## free-standing (011) slab of polar orthorhombic (Pca21) HfO$_2$ with 12 cation layers, polar axis along c, 3 H$_2$O adsorbed on each surface and 1 H⁺ transferred from the positive to the negative surface per 37 Å² cell
PBEsol on r²SCAN+rVV10 geometries results
remark: not checked against measurements; some molecules are loosely bound and turn easily; sensitive to the arrangement of H
vacuum level at the polarization's positive face minus that at its negative face: -0.01 eV

## clean W(110), ordered monolayer of the phosphonic acid C8H19O3P (R-PO(OH)2 → RPO3H* + ½ H2, R = octyl), coverage 3.54 molecules nm⁻², 1 per surface cell
rev-vdW-DF2 results
remark: this kind of calculation missed its lab check; such changes were mostly too negative
change in work function on coating: -2.16 eV

## the gas-phase dissociation HNC → CN + H, parent molecule: hydrogen isocyanide
CCSD(T)//ωB97X-D3(BJ) results
remark: not checked against measurements
bond dissociation energy at 0 K: 4.76 eV

## InGaZnO$_4$ in the amorphous state, O atom (bonded to 1 In and 3 Zn; 3.72 Å from the defect) at interstitial H (charge -1; as a hydroxyl; nearest metals Zn at 2.3 Å, Zn at 2.5 Å, Ga at 2.6 Å, Zn at 2.6 Å and Ga at 2.7 Å)
HSE06 on r²SCAN geometries results
remark: such values missed their lab check; a learned potential made the glass; metals trap two of the electrons, and in HSE06 such forms are almost never as stable as charge +1; the sign means little, as η is near 1
quadrupole coupling C_Q of ¹⁷O: -3.53 MHz

## the gas-phase dissociative electron attachment e⁻ + Ti(allyl)Cl3 → TiCl3 + allyl⁻
PBE0-D3(BJ)//ωB97X-D3(BJ) results
remark: not checked against measurements
thermochemical threshold energy at 0 K: 1.32 eV

## AlI$_2$* → AlI* + I* on the Al-terminated Al$_3$Ti(110) surface
rev-vdW-DF2 results
remark: this method missed its lab check; the top lies below the separated reactants or products
activation barrier from the adsorbed reactant: 0.25 eV

## gas-phase ion-pair formation e⁻ + PN → P⁻ + N⁺ + e⁻, parent molecule: phosphorus mononitride
ωB97M-V//ωB97X-D3(BJ) results
remark: not checked against measurements
thermochemical threshold energy at 0 K: 20.03 eV

## 0.25 ML O(hcp)/Ru(0001)-(2×2), surface Ru atom (bonded to 9 Ru, and to 2 C of the adsorbate; 1.1 Å below the adsorbate-free surface's top heavy atom; one of 2 alike) beside intact adsorbed benzaldehyde, areal coverage of 0.99 per square nanometer
PBEsol ΔSCF on r²SCAN+rVV10 geometries results
remark: its lab check passed, but had no case like this; a bond of the surface opens
core-level Ru 3d5/2 binding energy (from the Fermi level, calibrated to one measured line): 279.62 eV
core-level Ru 3d5/2 binding-energy shift (relative to the substrate's own line): -0.37 eV

## second transition state in the aqueous cleavage of the B-O bond of [B(OH)3-OH]⁻ by H2O2 (keeping its O-O bond), 3 further explicit waters, etchant at 1 mol/L, dissociative path; at this point: B-O forms
B3LYP-D4/C-PCM results
B-O distance (bond to the leaving group): 3.846 Å
magnitude of the imaginary frequency: 170 cm-1
B-O distance (forming bond): 2.202 Å
angle between the forming bond and the bond to the leaving group: 40 degrees

## otherwise clean Si(001)-2×1, with one As atom as the first atom's partner in its dimer, reaction Cl* + H* → HCl(g) (recombinative desorption) at neighbouring atoms of two dimers in one row (Si-Cl and Si-H), 2.36 nm² cell
r²SCAN+rVV10 results
remark: the saddle may be that of another motion
zero-point correction to the activation barrier: -0.06 eV

## monolayer SnS$_2$ on monolayer GaS (parallel, AbbA CaB stacking), stacking listed bottom to top, anions in uppercase, layers strained to a common in-plane lattice constant
optB86b-vdW results
remark: not checked against measurements; sensitive to the choice of valence shells
energy relative to AbbA BcA stacking: 3.04 meV per unit cell
interlayer spacing between the facing atomic planes: 3.063 Å

## amorphous Ga-Zn oxide (Ga:Zn = 1:5), Ga atom (bonded to 4 O; 2.80 Å from the defect) at interstitial H (charge +1; as a hydroxyl; nearest metals Zn at 2.4 Å, Zn at 2.5 Å, Zn at 2.5 Å, Zn at 2.6 Å and Zn at 2.6 Å)
r²SCAN results
remark: not checked against measurements; a learned potential made the glass; without the cell's charged background, about 0.2 eV higher per unit of positive charge; with the core hole its sign may differ
initial-state Ga 1s binding-energy shift (relative to its element's mean in the defect-free film): 0.00 eV
initial-state Ga 1s binding-energy shift (relative to the same atom without the defect): -0.03 eV

## gas-phase dissociation NbMe4 → NbMe3 + CH3
PBE0-D3(BJ)//ωB97X-D3(BJ) results
remark: not checked against measurements
bond dissociation energy at 0 K: 2.83 eV

## the reactant complex of the gas-phase abstraction RuF5 + H → RuF4 + HF, quintet
PW6B95-D3(BJ)//ωB97X-D3(BJ) (ωB97X-V for some structures) results
remark: not checked against measurements
enthalpy at 298 K relative to the separated reactants: -35.4 kJ/mol

## Al$_3$Ru$_2$ [I4/mmm, tetragonal], substitutional Ti impurity at the Al site ($\mathrm{Ti_{Al}}$), Al 2a site
RPBE results
remark: not checked against measurements
formation energy relative to that of Ti's most stable site (extreme Ru-rich limit, where a native defect costs no energy): 0.00 eV
formation energy relative to that of Ti's most stable site (extreme Al-rich limit, where a native defect costs no energy): 0.00 eV
formation energy relative to that of Ti's most stable site (chemical potentials midway between their two extremes): 0.00 eV

## amorphous SiO$_2$ with 4.1 OH/nm², reaction O-[C4H12NSi]* + Zr(NMe2)4 → O-Zr(NMe2)3* + [C4H12NSi]NMe2 (Zr(NMe2)4 = tetrakis(dimethylamido)zirconium) at a full inhibitor layer of bis(dimethylamino)dimethylsilane (bound by SiMe2(NMe2)2 + H* → SiC4H12N* + C2H7N; 2.1 per nm²), in-plane cell area 1.45 nm²
ωB97M-V//r²SCAN+rVV10 results
remark: not checked against measurements; an unconfirmed saddle; one patch of a glass that a learned potential made; the slab has a lower form
transition-state energy (relative to the separated reactants): 0.85 eV
activation barrier (from the adsorbed state): 1.66 eV

## OH- and NH-terminated β-Si$_3$N$_4$(0001) (6.0 OH/nm², 6.0 NH/nm²), reaction O-[C4H12NSi]* + Hf(NMe2)4 → O-Hf(NMe2)3* + [C4H12NSi]NMe2 (Hf(NMe2)4 = tetrakis(dimethylamido)hafnium) at a full inhibitor layer of bis(dimethylamino)dimethylsilane (bound by SiMe2(NMe2)2 + H* → SiC4H12N* + C2H7N; 2.0 per nm²), less one molecule per cell,, in-plane cell area 1.50 nm²
r²SCAN+rVV10 results
remark: not checked against measurements; a structure isn't fully relaxed; from a constrained structure, not a true saddle; the slab has a lower form; the true top may be higher
transition-state energy (relative to the separated reactants): 0.72 eV
activation barrier (from the adsorbed state): 1.88 eV

## diamond cubic silicon [Fd$\bar{3}$m, cubic], Zn–H complex ($\mathrm{Zn_{Si}}$–$\mathrm{H_{i}}$), charge 0, spin 1/2, about C1 symmetry, nucleus: Si with 4 Si at 2.36 to 2.37 Å, 3.76 Å from the atom with the most spin
DD-PBE0 on HSE06 geometries results
remark: probably depends on the cell's size
net spin on the atom (in its Voronoi cell): 0.027 electrons

## HCN* dissociation to CH* + N* over Si-terminated HfSi(210) (lattice constants b < c < a)
rev-vdW-DF2 results
remark: this method missed its lab check
activation barrier from the adsorbed reactant: 0.77 eV
energy of the transition state relative to the gas-phase reactant: -1.01 eV

## clean Ir(111), C atom (bonded to H, 2 C and Ir; one of 6 alike) of intact adsorbed (1,3-cyclohexadiene)(methylcyclopentadienyl)iridium, areal coverage of 0.98 per square nanometer
r²SCAN ΔSCF on r²SCAN+rVV10 geometries results
remark: its lab check passed, but had no case like this; partly dissociated, with a bond stretched by over 18%
core-level C 1s binding energy (from the Fermi level, calibrated to one measured line): 284.48 eV

## oxygen vacancy in amorphous In–Ga–Zn–O (In:Ga:Zn = 1:2:1), structure 4, 171 atoms per cell
HSE06 (relaxed in HSE06) + transition-state theory with r²SCAN prefactors results
remark: a learned potential made the glass; not checked against measurements; corrected for the glass's own relaxation
activation energy of the defect's diffusivity (charge +2, 100 to 400 °C): 1.90 eV
log10 of the diffusivity's Arrhenius prefactor in cm²/s (charge +2, 100 to 400 °C): -1.5

## the gas-phase ion-pair formation e⁻ + GaH2(OSiMe3) → GaH(OSiMe3)⁺ (rearranged) + H⁻ + e⁻
ωB97M-V//ωB97X-D3(BJ) results
remark: not checked against measurements
thermochemical threshold energy at 0 K: 9.33 eV

## gas-phase ion-pair formation e⁻ + SiH2(NCMe) → SiH2⁻ + MeCN⁺ + e⁻, NCMe: acetonitrile
B2GP-PLYP-D3(BJ)//ωB97X-D3(BJ) results
remark: not checked against measurements
thermochemical threshold energy at 0 K: 11.94 eV

## amorphous In-Ga oxide (In:Ga = 1:1), O atom (bonded to 3 Ga; 2.82 Å from the defect) at an O vacancy holding two H (charge +2; as one H on metal and a hydroxyl; the missing O was bonded to 1 In and 2 Ga; nearest metals Ga at 1.6 Å, In at 2.1 Å, Ga at 2.7 Å, Ga at 3.0 Å and In at 3.2 Å)
r²SCAN results
remark: not checked against measurements; a learned potential made the glass; without the cell's charged background, about 0.2 eV higher per unit of positive charge; with the core hole its sign may differ
initial-state O 1s binding-energy shift (relative to its element's mean in the defect-free film): 0.03 eV
initial-state O 1s binding-energy shift (relative to the same atom without the defect): 0.20 eV

## SiH$_2$F(ads) on Mo(321)
RPBE//rev-vdW-DF2 results
remark: the same calculation in rev-vdW-DF2 missed its lab check
formation energy (against HF(g), SiH4(g) and H2(g)): -3.02 eV

## P42/nmc tetragonal ZrO$_2$ containing 6.25% lanthanum and 3.12% molybdenum on the metal sites, zero stress, one Zr$_{29}$La$_2$MoO$_{64}$ special quasirandom structure (SQS)
r²SCAN+rVV10 results
effective coordination number of La: 7.9
mean bond length of La: 2.415 Å
effective coordination number of Zr: 6.7
mean bond length of Zr: 2.155 Å
effective coordination number of Mo: 4.1
mean bond length of Mo: 1.805 Å

## polar orthorhombic (Pca21) ZrO$_2$ with Er on 6.25% of the cation sites and compensating vacancies on 1.56% of the O sites, fully relaxed, one Zr$_{30}$Er$_2$O$_{63}$ special quasirandom structure (SQS), single-domain, x_1 along the long axis and x_3 along P, with P referenced to fluorite
GGA-PBEsol results
remark: not checked against measurements
piezoelectric constant e33: -1.38 C/m²
piezoelectric constant e31: -1.14 C/m²
piezoelectric constant e32: -1.65 C/m²
piezoelectric constant e15: -0.18 C/m²
piezoelectric constant e24: 0.76 C/m²

## alpha-Ga2O3 [R-3c], Zn on Ga's site
HSE results
distance from the Zn atom to its nearest neighbour, O (charge +1): 1.91 Å
displacement of the Zn atom from the lattice site (charge +1): 0.28 Å
distance from the Zn atom to its nearest neighbour, O (charge 0): 1.96 Å
displacement of the Zn atom from the lattice site (charge 0): 0.02 Å

## cubic yttrium oxide [Ia$\bar{3}$, cubic], substitutional Au impurity at the Y site ($\mathrm{Au_{Y}}$), 24d site, 6-fold O coordination, mean distance 2.28 Å
HSE results
remark: spin-orbit coupling matters here, and is left out; less sure for a partly filled d or f shell; the host's gap may be too narrow
transition level above valence band (0/-2): 2.76 eV
transition level below conduction band (0/-2): 2.90 eV

## free pair of neutral tellurium and tantalum atoms, lowest electronic state found, relative to the separated-atom limit
scalar-relativistic LDA results
remark: not checked against measurements
interaction energy (0.4 Å apart): 8257.9 eV
interaction energy (0.45 Å apart): 5691.9 eV
interaction energy (0.5 Å apart): 4051.1 eV
interaction energy (0.6 Å apart): 2203.2 eV
interaction energy (0.7 Å apart): 1256.4 eV
interaction energy (0.8 Å apart): 738.8 eV

## gaseous [Cu(OtBu)]2
ωB97M-V//PBE0-D3(BJ) results
ground-state spin multiplicity: 1

## bixbyite In2O3 [Ia-3], F on O's site next to Ga on In's site, charge +1, on the In site with 6 O at 2.13 to 2.23 Å, atom: F with 3 In at 2.18 to 2.28 Å, 1 Ga at 2.66 Å and 4 O at 2.71 to 2.80 Å, part of the defect
r²SCAN results
Bader charge of F (ground state): -0.81 e